Simulation summary

formula	symmetry	theory	result
HfBa₂Si₂O₈	#147	HSE06	computed energy band gap 5.8 eV
SrThV2O8	P21/c	r2SCAN+U	formation enthalpy -3.1 eV per atom